{"formula": "Hf4PtZn", "sg": "No. 12", "xc": "SCAN", "density of states within about 0.2 eV of the Fermi level [states/eV per atom]": 0.600}
{"formula": "In2AlAs3", "sg": "No. 164", "xc": "LDA", "density of states within about 0.2 eV of the Fermi level [states/eV per atom]": 0.514}
{"formula": "AgCuIn", "sg": "No. 44", "case": "under an applied pressure of 3 GPa", "xc": "PBEsol", "density of states within about 0.2 eV of the Fermi level [states/eV per atom]": 0.240, "mean Fermi velocity [10⁵ m/s]": 11.97}
{"formula": "Ti2TaMo3", "sg": "No. 65", "case": "(001) biaxial strain, ε = -1%", "xc": "vdW-DF-C09", "density of states within about 0.2 eV of the Fermi level [states/eV per atom]": 1.113}